Simulation summary

the reactant complex (RC) of the protolysis W(CH₃)₄(NH₂)₂(g) + NH₃(g) → W(CH₃)₃(NH₂)₃(g) + CH₄(g) (S = 0) was studied in ωB97X-D3(BJ), where its W-C distance (bond that the reaction breaks) equals 2.23 Å, its W-C Mayer bond order (bond that the reaction breaks) equals 0.96, its H-N distance (bond that the reaction breaks) equals 1.01 Å, its H-N Mayer bond order (bond that the reaction breaks) equals 0.95, its W-N distance (bond that the reaction forms) equals 2.33 Å and its W-N Mayer bond order (bond that the reaction forms) equals 0.49.